r2SCAN+rVV10 run on ordered Ga₀.₇₅Al₀.₂₅Te (101̄7) [P3m1] (remark: may be polar) finished: surface energy = 0.48 J/m2
DFT-r2SCAN run on Cr3Si-type Ti₃Pt (310) finished: surface energy = 2.30 J/m2
r2SCAN+U run on double perovskite Ca₂FeTaO₆ (110) finished: surface energy = 1.38 J/m2
DFT-r2SCAN run on Ti₄Ag₄SiC₂ (0001) [P6₃/mmc] finished: surface energy = 0.82 J/m2
r2SCAN+rVV10 run on In4AsP3 [Amm2], (124) surface finished: surface energy = 0.80 J/m2
DFT-r2SCAN run on Ba4CeMn3(PO4)8 [C2/m], (42-1) surface finished: surface energy = 0.66 J/m2
r2SCAN+rVV10 run on chromium tantalate (CrTaO₄) [I4₁md], (110)-oriented surface finished: surface energy = 1.71 J/m2
r2SCAN+rVV10 run on Al2SbAs [I-42d], (211) surface finished: surface energy = 0.94 J/m2
DFT-r2SCAN run on Ga₂ZrSe₂S₂ (101̄3) [P3m1] finished: surface energy = 0.56 J/m2
DFT-r2SCAN run on SrAcAlTiO₆ (111) [P4/nmm] finished: surface energy = 1.40 J/m2
DFT-r2SCAN run on TlIn₁₈Sb₅S₃₆ (011) [Pm] (remark: perhaps lowered by a distortion) finished: surface energy = 0.29 J/m2
DFT-r2SCAN run on Sc₃Ni (031) [Pnma], no spin finished: surface energy = 1.42 J/m2